1. RhNb in No. 123: DFT-PBEsol elastic Debye temperature θD 393.0 K